First-principles data

We ran r2SCAN+rVV10 on ZrSeS2 (P21/m) (600 K) and found that its 100 × F_cubic/F_harmonic at classical thermal displacements is 23, its four-phonon share of heat-carrying phonon scattering in per cent is 14 and its percent of lattice heat conduction due to interband phonon tunneling is 3.
When BaCa4Cu2N4 (P4/ncc) (600 K) is calculated with r2SCAN, the 100 × F_cubic/F_harmonic at classical thermal displacements is 27, the four-phonon share of heat-carrying phonon scattering in per cent is 10 and the percent of lattice heat conduction due to interband phonon tunneling is 23.
When Ti3Ni4Bi4 (I-42m) (at 600 K) is calculated with r2SCAN, the 100 × F_cubic/F_harmonic at classical thermal displacements is 22, the four-phonon share of heat-carrying phonon scattering in per cent is 8 and the percent of lattice heat conduction due to interband phonon tunneling is 3.
When Sc3SnS6 (R-3) (600 K) is calculated with r2SCAN, the 100 × F_cubic/F_harmonic at classical thermal displacements is 26, the four-phonon share of heat-carrying phonon scattering in per cent is 9 and the percent of lattice heat conduction due to interband phonon tunneling is 22.